Computed values

r2SCAN meta-GGA run on orthorhombic Hf2ZrRu3Co3Al3 (Imm2) finished: Debye temperature from elastic constants = 468.8 K